Calculated properties

Er2Zr2O7 [#12] / PBEsol / mean distance from the Er site to its 6 nearest neighbours: 2.263 Å